Computed values

Formula	Symmetry	Functional	Result
Sn3Sb2Se6	P-3, no. 147	r2SCAN+rVV10	mean atoms-in-molecules (AIM) charge on Sn 0.96 e; mean atoms-in-molecules (AIM) charge on Sb 0.91 e; mean atoms-in-molecules (AIM) charge on Se -0.78 e
LaNiPdP2	P4/nmm, no. 129	DFT (r2SCAN)	mean atoms-in-molecules (AIM) charge on La 1.62 e; mean atoms-in-molecules (AIM) charge on Ni -0.02 e; mean atoms-in-molecules (AIM) charge on Pd -0.26 e; mean atoms-in-molecules (AIM) charge on P -0.67 e
YSc2N	R-3m	DFT (r2SCAN)	mean atoms-in-molecules (AIM) charge on Y -0.38 e; mean atoms-in-molecules (AIM) charge on Sc 1.27 e; mean atoms-in-molecules (AIM) charge on N -2.08 e
BaMgZn2	Pnma, no. 62	DFT (r2SCAN)	mean atoms-in-molecules (AIM) charge on Ba 1.14 e; mean atoms-in-molecules (AIM) charge on Mg 1.19 e; mean atoms-in-molecules (AIM) charge on Zn -1.17 e
LaThNi2	P2_1/m, no. 11	DFT (r2SCAN)	mean atoms-in-molecules (AIM) charge on La 1.18 e; mean atoms-in-molecules (AIM) charge on Th 1.23 e; mean atoms-in-molecules (AIM) charge on Ni -1.21 e
ordered Sr3Sb0.5P1.5	P2_1/m, no. 11	r2SCAN+rVV10	mean atoms-in-molecules (AIM) charge on Sr 1.39 e; mean atoms-in-molecules (AIM) charge on Sb -2.06 e; mean atoms-in-molecules (AIM) charge on P -2.10 e
HfTa2Ga	Cmcm	DFT (r2SCAN)	mean atoms-in-molecules (AIM) charge on Hf 1.34 e; mean atoms-in-molecules (AIM) charge on Ta 0.11 e; mean atoms-in-molecules (AIM) charge on Ga -1.55 e
La2Pt6BSb	Cm	DFT (r2SCAN)	mean atoms-in-molecules (AIM) charge on La 1.75 e; mean atoms-in-molecules (AIM) charge on Pt -0.74 e; mean atoms-in-molecules (AIM) charge on B 0.32 e; mean atoms-in-molecules (AIM) charge on Sb 0.61 e
Li4Pr3Ge4	Immm, no. 71	DFT (r2SCAN)	mean atoms-in-molecules (AIM) charge on Li 0.84 e; mean atoms-in-molecules (AIM) charge on Pr 1.41 e; mean atoms-in-molecules (AIM) charge on Ge -1.90 e
Zr3Rh2IrZn3	P-62m, no. 189	DFT (r2SCAN)	mean atoms-in-molecules (AIM) charge on Zr 1.63 e; mean atoms-in-molecules (AIM) charge on Rh -1.66 e; mean atoms-in-molecules (AIM) charge on Ir -1.45 e; mean atoms-in-molecules (AIM) charge on Zn -0.05 e
AgBiCl4	C2/c, no. 15	r2SCAN+rVV10	mean atoms-in-molecules (AIM) charge on Ag 0.62 e; mean atoms-in-molecules (AIM) charge on Bi 1.73 e; mean atoms-in-molecules (AIM) charge on Cl -0.59 e
Pa2BeB10	Pbam	DFT (r2SCAN)	mean atoms-in-molecules (AIM) charge on Pa 1.96 e; mean atoms-in-molecules (AIM) charge on Be 1.57 e; mean atoms-in-molecules (AIM) charge on B -0.55 e
Hf2SbTe2	P21/m	r2SCAN+rVV10	mean atoms-in-molecules (AIM) charge on Hf 1.61 e; mean atoms-in-molecules (AIM) charge on Sb -1.25 e; mean atoms-in-molecules (AIM) charge on Te -0.98 e
MgAu3	Cmcm, no. 63	DFT (r2SCAN)	mean atoms-in-molecules (AIM) charge on Mg 1.65 e; mean atoms-in-molecules (AIM) charge on Au -0.55 e
Y6Ag2Ge	P-62m, no. 189	DFT (r2SCAN)	mean atoms-in-molecules (AIM) charge on Y 1.18 e; mean atoms-in-molecules (AIM) charge on Ag -2.24 e; mean atoms-in-molecules (AIM) charge on Ge -2.62 e
Ba2Cu4Zn5	C2/m, no. 12	DFT (r2SCAN)	mean atoms-in-molecules (AIM) charge on Ba 1.18 e; mean atoms-in-molecules (AIM) charge on Cu -0.45 e; mean atoms-in-molecules (AIM) charge on Zn -0.12 e
Sc8GeP3Se4	R-3m, no. 166	DFT (r2SCAN)	mean atoms-in-molecules (AIM) charge on Sc 1.66 e; mean atoms-in-molecules (AIM) charge on Ge -1.89 e; mean atoms-in-molecules (AIM) charge on P -1.90 e; mean atoms-in-molecules (AIM) charge on Se -1.42 e
RbK3F4	Cmmm	DFT (r2SCAN)	mean atoms-in-molecules (AIM) charge on Rb 0.88 e; mean atoms-in-molecules (AIM) charge on K 0.87 e; mean atoms-in-molecules (AIM) charge on F -0.87 e
La6Bi3Te2Se	C2/m, no. 12	r2SCAN+rVV10	mean atoms-in-molecules (AIM) charge on La 1.53 e; mean atoms-in-molecules (AIM) charge on Bi -1.62 e; mean atoms-in-molecules (AIM) charge on Te -1.42 e; mean atoms-in-molecules (AIM) charge on Se -1.51 e
CsAgYBr6	C2, no. 5	r2SCAN+rVV10	mean atoms-in-molecules (AIM) charge on Cs 0.88 e; mean atoms-in-molecules (AIM) charge on Ag 0.68 e; mean atoms-in-molecules (AIM) charge on Y 2.09 e; mean atoms-in-molecules (AIM) charge on Br -0.61 e
SmCr4Al8	I4/mmm	DFT (r2SCAN)	mean atoms-in-molecules (AIM) charge on Sm 1.40 e; mean atoms-in-molecules (AIM) charge on Cr -0.46 e; mean atoms-in-molecules (AIM) charge on Al 0.05 e
LiSr2InGe2	Pnma, no. 62	DFT (r2SCAN)	mean atoms-in-molecules (AIM) charge on Li 0.86 e; mean atoms-in-molecules (AIM) charge on Sr 1.32 e; mean atoms-in-molecules (AIM) charge on In -0.12 e; mean atoms-in-molecules (AIM) charge on Ge -1.69 e
SrPtSb	P-6m2, no. 187	r2SCAN+rVV10	mean atoms-in-molecules (AIM) charge on Sr 1.45 e; mean atoms-in-molecules (AIM) charge on Pt -1.20 e; mean atoms-in-molecules (AIM) charge on Sb -0.25 e
SrAu2BiSb	P21/m	r2SCAN+rVV10	mean atoms-in-molecules (AIM) charge on Sr 1.47 e; mean atoms-in-molecules (AIM) charge on Au -0.77 e; mean atoms-in-molecules (AIM) charge on Bi 0.04 e; mean atoms-in-molecules (AIM) charge on Sb 0.03 e
RbSrAsS4	P2_1/m, no. 11	r2SCAN+rVV10	mean atoms-in-molecules (AIM) charge on Rb 0.84 e; mean atoms-in-molecules (AIM) charge on Sr 1.56 e; mean atoms-in-molecules (AIM) charge on As 1.19 e; mean atoms-in-molecules (AIM) charge on S -0.90 e
Hf3Co2Au	P4/mmm, no. 123	DFT (r2SCAN)	mean atoms-in-molecules (AIM) charge on Hf 1.41 e; mean atoms-in-molecules (AIM) charge on Co -1.36 e; mean atoms-in-molecules (AIM) charge on Au -1.50 e
SrRhZn2	Cmcm	DFT (r2SCAN)	mean atoms-in-molecules (AIM) charge on Sr 1.35 e; mean atoms-in-molecules (AIM) charge on Rh -1.14 e; mean atoms-in-molecules (AIM) charge on Zn -0.10 e
Y6Se2S3	R-3m, no. 166	DFT (r2SCAN)	mean atoms-in-molecules (AIM) charge on Y 1.40 e; mean atoms-in-molecules (AIM) charge on Se -1.59 e; mean atoms-in-molecules (AIM) charge on S -1.74 e
KTlCaBr6	P-31c, no. 163	r2SCAN+rVV10	mean atoms-in-molecules (AIM) charge on K 0.86 e; mean atoms-in-molecules (AIM) charge on Tl 1.18 e; mean atoms-in-molecules (AIM) charge on Ca 1.56 e; mean atoms-in-molecules (AIM) charge on Br -0.60 e
ordered ScGa0.2Al0.8	P4/mmm, no. 123	DFT (r2SCAN)	mean atoms-in-molecules (AIM) charge on Sc 1.30 e; mean atoms-in-molecules (AIM) charge on Ga -1.42 e; mean atoms-in-molecules (AIM) charge on Al -1.27 e
SrNi2B2	Cmcm, no. 63	DFT (r2SCAN)	mean atoms-in-molecules (AIM) charge on Sr 1.38 e; mean atoms-in-molecules (AIM) charge on Ni -0.21 e; mean atoms-in-molecules (AIM) charge on B -0.48 e
Rb3Ce2InSe6	C2/m, no. 12	r2SCAN+rVV10	mean atoms-in-molecules (AIM) charge on Rb 0.79 e; mean atoms-in-molecules (AIM) charge on Ce 1.82 e; mean atoms-in-molecules (AIM) charge on In 1.27 e; mean atoms-in-molecules (AIM) charge on Se -1.21 e